How well do first-principles methods describe Na2SnS3 (C2/c)?

Density: expt.: 3.43 g/cm³ (α (low-temperature), monoclinic, calculated from X-ray cell) | calculated: r²SCAN 3.4 g/cm³